pre-reaction complex of the gas-phase ligand exchange SiH2(OCH3)2 + AlH3 → SiH3OCH3 + AlH2(CH3O), in the singlet electronic state by ωB97X-D3(BJ) → aluminum–oxygen distance for the bond that the reaction forms 1.96 Å, Al-O MBO (bond formed on reaction) 0.44
transition state of the gas-phase ligand exchange Ru(acac)2(CO)2 + AlH3 → RuH(acac)(CO)2 + AlH2(acac), singlet path, step 1 of 2; acac: acetylacetonate by ωB97X-V → aluminum–oxygen distance for the bond that the reaction forms 1.86 Å, Al-O MBO (bond formed on reaction) 0.58